Computed values

Ag3Bi3SnS8 (R-3m) / r²SCAN shifted to the HSE06 gap / real part of the refractive index at 589 nm with the electric field perpendicular to c: 4.40 / c-axis refractive index at 589 nm: 3.92
Mg<sub>4</sub>InSn (#123) / r²SCAN / spectral extent of optical hyperbolicity: 0.00 eV / mean imaginary dielectric constant ε₂ due to interband transitions at wavelengths of 800 to 2500 nm: 9.5
C<sub>9</sub>H<sub>14</sub>BrCl<sub>3</sub> (#2) / r²SCAN+rVV10 / formation enthalpy: -0.18 eV/atom
KCmSiSe4 (P21) / r²SCAN+rVV10 shifted to the HSE06 gap / direct absorption onset at α = 1 μm⁻¹: 3.16 eV / calculated absorption onset relative to the band gap: 0.09 eV / direct absorption onset at α = 10 μm⁻¹: 3.50 eV / direct absorption coefficient at 589 nm: 0.00 per μm / ideal solar cell efficiency η (thickness L = 0.5 μm, direct absorption): 3.0 %
TiNb<sub>4</sub>Rh<sub>5</sub> (#123) / r²SCAN / shortest Ti–Rh bond length: 2.60 Å / shortest Nb–Rh bond length: 2.78 Å
Mg<sub>4</sub>ZrPt<sub>15</sub> (#123) / r²SCAN / unscreened plasma frequency: 4.70 eV / v<sub>F</sub>,rms: 3.99 ×10⁵ m/s / product of electrical resistivity ρ and carrier mean free path λ: 10.1 ×10⁻¹⁶ Ω m² / lowest plasma frequency ω<sub>p</sub>: 3.64 eV / maximum Drude plasma frequency: 5.15 eV / ρλ product along the best axis: 8.35 ×10⁻¹⁶ Ω m²
YSc<sub>2</sub> (#166) / r²SCAN / Y 4d partial density of states at the Fermi level per eV per Y atom: 0.69 / Sc 3d partial density of states at the Fermi level per eV per Sc atom: 0.69
K<sub>3</sub>TiCl<sub>6</sub> (#14) / HSE06 / calculated energy band gap: 2.81 eV
KAg<sub>2</sub>SbBr<sub>6</sub> (#146) / r²SCAN+rVV10 / m<sub>h</sub> (∥ ab): 1.6 m_e / m<sub>h</sub>* (∥ c): 1.1 m_e
C<sub>6</sub>H<sub>16</sub>I<sub>4</sub>N<sub>2</sub>Pb (#14) / r²SCAN+rVV10 / EFG V<sub>zz</sub> (N): 1.67 ×10²¹ V/m² / EFG asymmetry parameter η at the N site: 0.30 / magnitude of e²qQ/h at the N site: 0.825 MHz / max. NQR freq. (N): 0.680 MHz / EFG V<sub>zz</sub> (Pb): -12.5 ×10²¹ V/m² / EFG asymmetry parameter η at the Pb site: 0.28
diindium trisulfide (#12) / r²SCAN+rVV10 / intralayer electron effective mass: 0.22 m_e / density of states effective mass for electrons: 0.21 m_e / effective DOS N<sub>c</sub> (T = 300 K): 2.5e+18 cm⁻³ / CB1–CB2 separation: 0.75 eV / hole mass: 1.7 m_e / m<sub>h</sub>* (∥ layers): 1.5 m_e
Li<sub>2</sub>CaNb<sub>2</sub>O<sub>7</sub> (#44) / r²SCAN / effective mass of electrons: 0.88 m_e
La(SeO<sub>3</sub>)F (#14) / r²SCAN shifted to the HSE06 gap / long-wavelength index of refraction: 1.82 / high-frequency relative permittivity: 3.33 / refractive index at 589 nm: 1.85 / long-wavelength Δn: 0.156 / birefringence at a wavelength of 589 nm: 0.166 / Abbe's number: 44
FeHfTaO6 (iron hafnium tantalum oxide) (P4_2nm) / r²SCAN+U / EFG V<sub>zz</sub> (Fe): -1.60 ×10²¹ V/m² / EFG asymmetry parameter η at the Fe site: 0.63 / EFG V<sub>zz</sub> (Hf): 15.7 ×10²¹ V/m² / EFG asymmetry parameter η at the Hf site: 0.35 / magnitude of e²qQ/h at the Hf site: 1283 MHz / max. NQR freq. (Hf): 271 MHz
Na<sub>2</sub>Co(AsO<sub>4</sub>)(CO<sub>3</sub>) (#11) / r²SCAN+U / n(As 4p) per atom summed over filled states: 1.2 / band center ε_4p − E<sub>VBM</sub> of occupied As states: -4.73 eV / n(O 2p) per atom summed over filled states: 4.9 / band center ε_2p − E<sub>VBM</sub> of occupied O states: -2.78 eV
CeW<sub>2</sub>Si<sub>2</sub>C (#123) / r²SCAN / N(E<sub>F</sub>): 0.42 per eV per atom